DFT results

Compound  System  Method  Smallest bonded Ru–Ru distance [angstrom]  Largest bond length d(Ru–Ru) [angstrom]  Substrate–adsorbate bond distance d(Ru–N) [angstrom]
clean Ru(0001) surface  surface Ru atom (bonded to 9 Ru, and to N of the adsorbate; level with the adsorbate-free surface's top heavy atom) beside intact adsorbed aniline, θ = 0.99 nm⁻²  r²SCAN+rVV10  2.58  2.74  2.21